[LDA] Li8O6Ti (P6_3cm): crystallographic density D_x = 2.463 g/cm3, mean nearest-neighbour distance = 1.869 angstrom, a-axis length = 5.427 angstrom, unit-cell edge length c = 10.54 angstrom, ⟨d⟩ from the Ti site to its 4 NNs = 1.800 angstrom